O6RhSr2Y (No. 225) | HSE06 | calculated E_gap: 0.8 eV
PPtTb (No. 187) | HSE06 (remark: 4f levels left out) | calculated E_gap: 0.0 eV
AgCl6Ni2 (No. 162) | HSE06 | calculated E_gap: 0.0 eV
CsHo3Te5 (No. 62) | r²SCAN+rVV10 (remark: 4f levels left out) | calculated E_gap: 1.1 eV
N2SbSc3 (No. 194) | HSE06 | calculated E_gap: 0.0 eV
KSmHP3O10 (P-1) | r2SCAN (remark: 4f levels left out) | calculated E_gap: 6.3 eV
Br5NaTc (No. 15) | HSE06 | calculated E_gap: 1.7 eV
O3TaTl (No. 163) | HSE06 | calculated E_gap: 2.9 eV
ClCuPSm (No. 166) | HSE06 (remark: 4f levels left out) | calculated E_gap: 1.2 eV
MnRb2Se6Zr2 (No. 12) | HSE06 | calculated E_gap: 1.8 eV
KNNa (No. 12) | HSE06 | calculated E_gap: 0.0 eV
TbTc2 (No. 194) | r2SCAN (remark: 4f levels left out) | calculated E_gap: 0.0 eV